Computed values

crystal & system & theory & remark & harmonic wavenumber [cm-1] & harmonic wavenumber with D in place of H [cm-1] \\
\hline
α-cristobalite SiO2(101) with 4.9 single silanols per nm² & band of the O-H stretch of hydrogen-bonded OH bonded to Si (mixed with the O-H stretch of weakly hydrogen-bonded OH bonded to Hf and Si; the higher in wavenumber of 2 such; one mode per cell) at the reacting site after the step O-HfCl3* + glycol → O-HfCl2(OCH2CH2OH)* + HCl (earlier: HfCl4 binds at O-H and loses Cl as HCl), 1.6 nm² cell & r²SCAN+rVV10 & such values missed their lab check in r2SCAN+rVV10; the product may have lower forms & 3657 & 2665 \\